Computed values

crystal, space group, functional, remark, formation energy [eV per atom]
Al₂GaPN₂, "P3m1, No. 156", DFT-LDA, -, -0.9
InAl₂Se₂S₂, "Cm, No. 8", DFT-LDA, doubtful: it includes the strain energy of another functional's geometry, -0.8
GaAgMgSe₃, "Cm, No. 8", r2SCAN+SOC, doubtful: it includes the strain energy of another functional's geometry, -0.8
Al₂InSbAs₂, "P3m1, No. 156", SCAN, doubtful: it includes the strain energy of another functional's geometry, -0.4